Formula; Space group; Theory; States at the Fermi level [per eV per atom]
Pr3Al4Si6; P-3m1, No. 164; DFT (r2SCAN); 0.29